First-principles data

Within HISS, a Si dangling bond with mixed back-bonding (two O, one Si) near SiO2-covered Si(111) (1.4 Å into the amorphous SiO2 from interface 1, total charge 0, reaction: Si-H + HF → Si-F + H2) (remark: one path at one site in one model; an end point may not be fully relaxed; the products have a lower arrangement; not checked against measurements) is found to have an EFS relative to isolated neutral passivated site + HF(g) of -0.91 eV.